Computed values

crystal; space group; system; theory; result
Na2CoF2Cl2; #12; spins parallel; HSE06 hybrid DFT; largest local spin magnetic moment μ_spin 2.708 Bohr magnetons
magnesium zinc vanadium oxide (Mg3ZnV2O8); #166; +1.2% uniaxial strain along [0001]; MACE-MPA-0 (machine-learned potential); volume 11.0 Å^3/atom
Sc4Ta3NbO16; C2; -; HSE06+BSE; "binding energy Eb of the lowest-energy direct exciton 0.572 eV; refractive index at 589 nm including excitonic effects 2.287"
Cr-Cu compound CrCu7; #225; -; MACE-MPA-0 (machine-learned potential); bulk modulus B0 126 GPa
lanthanum copper fluoride (LaCuF6); #166; -; r2SCAN meta-GGA; formation energy from the elements -3.06 eV/atom
Cs2CaPbBr6; Fm-3m; -; PET-OMAD-S (machine-learned potential); volume 38.4 Å^3/atom
sodium cadmium iodide (NaCdI3); #148; -; vdW-DF2; effective mass of electrons 0.25 m_e
strontium indium cadmium chloride (SrIn2CdCl6); #146; -; PET-OMAD-S (machine-learned potential); bulk modulus B0 22 GPa